Calculated properties

## La₂Pd₃PtIn₂ in No. 156
r²SCAN results
field gradient Vzz (Pt): 11.9 ×10²¹ V/m²
field gradient's asymmetry (Pt): 0.00

## RbHg₃F₉ in No. 191
r²SCAN results
field gradient Vzz (Hg): -6.79 ×10²¹ V/m²
field gradient's asymmetry (Hg): 0.78

## Ca₂RhAu in No. 123
r²SCAN results
field gradient Vzz (Au): 9.52 ×10²¹ V/m²
field gradient's asymmetry (Au): 0.00
quadrupole coupling size (Au): 126 MHz
highest NQR line (Au): 63.0 MHz

## Sr3IrZn in Pmmn
r²SCAN results
field gradient Vzz (Ir): 11.1 ×10²¹ V/m²
field gradient's asymmetry (Ir): 0.07
quadrupole coupling size (Ir): 219 MHz
highest NQR line (Ir): 110 MHz

## BaPdAgAu in No. 160
r²SCAN results
field gradient Vzz (Au): 34.3 ×10²¹ V/m²
field gradient's asymmetry (Au): 0.00

## ordered K₀.₅Na₀.₅HgBr₃ in No. 148
r2SCAN+rVV10 results
field gradient Vzz (Hg): 53.4 ×10²¹ V/m²
field gradient's asymmetry (Hg): 0.00
quadrupole coupling size (Hg): 500 MHz
highest NQR line (Hg): 250 MHz

## Pt₄Cu₃Sb in No. 139
r²SCAN results
field gradient Vzz (Pt): -14.4 ×10²¹ V/m²
field gradient's asymmetry (Pt): 0.77

## Ru4Rh4Pt in I4/mmm
r²SCAN results
field gradient Vzz (Pt): -1.53 ×10²¹ V/m²
field gradient's asymmetry (Pt): 0.00